We ran DD-PBE0 on HSE06 geometries on a Tc substitutional in c-Si (charge 0, spin 1/2, about D2d symmetry, nucleus: Si with 4 Si at 2.35 to 2.36 Å, 3.86 Å from the atom with the most spin, mean of 4 alike) and found that its spin density integrated over the atom's Voronoi cell is 0.023 electrons.